{"formula": "LaLuO3", "sg": "P3m1", "xc": "MACE-MPA-0 (machine-learned potential)", "stiffness matrix element C11 [GPa]": 169.3, "stiffness matrix element C12 [GPa]": 150.2, "stiffness matrix element C13 [GPa]": 74.77, "stiffness matrix element C33 [GPa]": 147.1, "stiffness matrix element C44 [GPa]": 49.55}
{"formula": "rhombohedral SbInSe2Te", "sg": "R3m", "xc": "PBE+D3(BJ)", "V/N [A^3/atom]": 27.5}